trigonal Ga3P2As (P3m1, no. 156) (+0.8% isotropic strain within the (0001) plane) was studied in LDA+SOC, where its mean electron mass equals 0.08 m_e. Within DFT (LDA), Ba4Al2TaNbO12 (I4/mmm) (remark: doubtful: it includes the strain energy of another functional's geometry) is found to have an energy of formation of -3.54 eV/atom.